Calculated properties

nitrogen incorporated in place of oxygen in an amorphous oxide of In, Ga and Zn in the atomic ratio 2:1:1, at the position of a host O atom formerly bound to In (2.02 Å), In (2.06 Å) and In (2.12 Å) | r2SCAN (remark: a learned potential made the glass; not checked against measurements, and a related check on crystals missed; a single hole may be bound too weakly; one site in one model) | trap depth Ec − Et (+1/0): 0.20 eV | trap depth Ec − Et (0/-1): 0.38 eV | trap level Et − Ev (+1/0): 0.84 eV | trap level Et − Ev (0/-1): 0.66 eV
F_O in amorphous In-Zn oxide (In:Zn = 1:5), O site, d(O–Zn) = 1.96, 1.99, 2.01, 2.09 Å in the pristine structure | DD-PBE0 (remark: a learned potential made the glass; not checked against measurements; one site in one model; includes a lasting rearrangement of the glass) | trap depth Ec − Et (+1/-1): -0.68 eV
nitrogen incorporated in place of oxygen in an amorphous oxide of In, Ga and Zn in the atomic ratio 2:3:1, site: O, original bonds: O–Ga 1.83 Å, O–Ga 1.87 Å, O–In 2.16 Å | HSE06 (relaxed in HSE06) (remark: a learned potential made the glass; not checked against measurements, and a related check on crystals missed; the RPA puts such levels lower in energy; one site in one model) | trap depth Ec − Et (+1/-1): 1.16 eV
an interstitial O2 molecule in amorphous InGaZnO4 of low density (4.75 g/cm³), at a site beside a void where it rests at charge 0 as a triplet O2 molecule, with O bonded to no metal, and O bonded to no metal | HSE06 (remark: a learned potential made the glass; not checked against measurements, and a related check on crystals missed; one site in one model) | trap depth Ec − Et (0/-2): -0.10 eV | trap depth Ec − Et (0/-1): -0.01 eV | trap depth Ec − Et (-1/-2): -0.20 eV
nitrogen incorporated in place of oxygen in an amorphous oxide of In, Ga and Zn in the atomic ratio 2:2:1, four-coordinate oxygen site, bonds of 2.12, 2.19 and 2.25 Å to In and 2.13 Å to Zn before the defect is introduced | HSE06 (relaxed in HSE06) (remark: a learned potential made the glass; not checked against measurements, and a related check on crystals missed; the RPA puts such levels lower in energy; one site in one model) | trap depth Ec − Et (+1/-1): 0.85 eV
nitrogen incorporated in place of oxygen in an amorphous oxide of In, Ga and Zn in the atomic ratio 5:1:6, site: O, original bonds: O–Zn 1.90 Å, O–Zn 1.93 Å, O–In 2.09 Å | HSE06 (remark: a learned potential made the glass; not checked against measurements, and a related check on crystals missed; the RPA puts such levels lower in energy; one site in one model) | trap depth Ec − Et (+1/-1): 0.65 eV
an interstitial O2 molecule in amorphous In-Ga-Zn oxide (In:Ga:Zn = 5:1:3), at a site beside a void where it rests at charge 0 as a triplet O2 molecule, with O bonded to no metal, and O bonded to no metal | HISS (remark: a learned potential made the glass; not checked against measurements, and a related check on crystals missed; one site in one model; includes a lasting rearrangement of the glass) | trap depth Ec − Et (0/-2): 0.51 eV | trap depth Ec − Et (-1/-2): 0.17 eV
self-trapped holes (a peroxide at charge +2) in amorphous In-Ga oxide (In:Ga = 1:1), on atoms within a few Å of an O site at the top of the valence band, originally bonded to Ga at 1.91 Å, In at 2.04 Å, In at 2.13 Å | HSE06 (remark: a learned potential made the glass; not checked against measurements, and a related check on crystals missed; a single hole may be bound too weakly; one site in one model) | trap depth Ec − Et (+2/+1): 1.81 eV | trap depth Ec − Et (+1/0): 2.07 eV | trap level Et − Ev (+2/+1): 1.03 eV | trap level Et − Ev (+1/0): 0.76 eV